Simulation summary

With PET-OMat-S+D3(BJ) (machine-learned potential), we obtain for AsPSe₃ [C2/m, no. 12] (remark: doubtful: the cell and its end members may not have kept one structure) an energy of mixing ΔE_mix (reference states: P₂Se₃ and As₂Se₃, both in space group C2/m) of 8.521 meV atom⁻¹. Calculations on AsP3Se6 [Cm] with PET-OMat-S+D3(BJ) (machine-learned potential) (remark: doubtful: the cell and its end members may not have kept one structure) yield an energy of mixing ΔE_mix (reference states: P₂Se₃ and As₂Se₃, both in space group C2/m) of 5.412 meV atom⁻¹.